Calculated properties

| compound | symmetry | functional | E_form [eV atom⁻¹] |
|---|---|---|---|
| InGa3P4 | R3m | HSE06 | -0.45 |
| tetragonal TiTaWAl | P4mm, tetragonal | PET-OMat-S (machine-learned potential) | -0.23 |